Computed values

| compound | case | method | remark | ΔE$_{rxn}$ (species adsorbed separately) [eV] |
|---|---|---|---|---|
| reaction Al(iPr-amd)Cl2* → Al(iPr-amd)Cl* + Cl* on Al-terminated NiAl(100) | iPr-amd: N,N'-diisopropylacetamidinate | r2SCAN+rVV10//rev-vdW-DF2 | this method puts whole depositions too far uphill | -0.43 |